DFT results

Calculations on HfSn3S8 (Cmmm) (at 1.5 GPa) with r2SCAN yield a density of states within about 0.4 eV of the Fermi level of 0.334 states/eV per atom. Calculations on ThB2C (R-3m) with r2SCAN+SOC yield a density of states within about 0.4 eV of the Fermi level of 0.229 states/eV per atom. With PBE, we obtain for HfNb3Se8 (Cmmm) a density of states within about 0.4 eV of the Fermi level of 0.569 states/eV per atom. Calculations on ZnV2Se4 (Fd-3m) with PBE (remark: doubtful) yield a density of states within about 0.4 eV of the Fermi level of 0.758 states/eV per atom and a spin polarisation near the Fermi level of 96.98 %. With PBE, we obtain for Ge2BiSb3Te8 (R3m) (biaxial ε∥ = +1%, (0001) plane) a density of states within about 0.4 eV of the Fermi level of 0.427 states/eV per atom, an energy relative to the unstrained cell of 1.294 meV/atom and a mean in-plane stress, positive in tension of 0.632 GPa. Calculations on Hg (quicksilver) (P6/mmm) with r2SCAN yield a density of states within about 0.4 eV of the Fermi level of 0.147 states/eV per atom. With PBE, we obtain for PtTi (P4/mmm) (at the lattice parameters of PtFe) a density of states within about 0.4 eV of the Fermi level of 1.066 states/eV per atom. With GFN1-xTB (tight binding), we obtain for Si3C2Ge (P3m1) (at 4 GPa) (remark: doubtful: the average over energy may be far from the value at the Fermi level itself, and can even change the other way) a density of states within about 0.4 eV of the Fermi level of 0.289 states/eV per atom. Calculations on TiSTe (P3m1) with r2SCAN+rVV10 yield a density of states within about 0.4 eV of the Fermi level of 0.389 states/eV per atom. With PBE, we obtain for TiTaO4 (Pnc2) a density of states within about 0.4 eV of the Fermi level of 0.490 states/eV per atom, a spin polarisation near the Fermi level of 68.96 % and a largest spin moment on one atom of 0.676 μB. Calculations on IrPd2NiSi4 (Pm) with r2SCAN yield a density of states within about 0.4 eV of the Fermi level of 0.248 states/eV per atom. With PBE, we obtain for TaWN2 (Pmm2) a density of states within about 0.4 eV of the Fermi level of 0.401 states/eV per atom.